GGA-PBEsol gives the (110) surface of Cu2Al5 (I4/mmm) (9.9 Å film) a surface energy γ of 1.2 J m-2.